Simulation summary

- Ru(0001)-p(2×2)-O (θ = 1/4, hcp sites), surface Ru atom (bonded to O and 9 Ru, and to C of the adsorbate; 1.1 Å below the adsorbate-free surface's top heavy atom) beside the adsorbed product of the step RuCp2 → C10H9Ru* + H* (RuCp2 dissociates at a C-H bond of a ring), coverage 0.99 × 10¹⁴ cm⁻²: PBEsol ΔSCF on r²SCAN+rVV10 geometries (remark: its lab check passed, but had no case like this; the product may have lower forms) EB(Ru 3d5/2) (EF = 0, calibrated to one experimental line) 280.16 eV, XPS chemical shift of Ru 3d5/2 from the substrate component 0.17 eV